Computed values

When Li3Ni3VO8 in R-3m is calculated with PBE+U, the net spin moment is 0.3 μB/atom.
When CaCdCo₅Zn₅ in No. 156 is calculated with r2SCAN, the net spin moment is 0.6 μB/atom.
When a freestanding sheet of NiClI is calculated with PBEsol, the net spin moment is 0.6 μB/atom.
We ran SCAN on Mn₂GaAlIn₂ in No. 99 (remark: not the ground state) and found that its net spin moment is 1.1 μB/atom.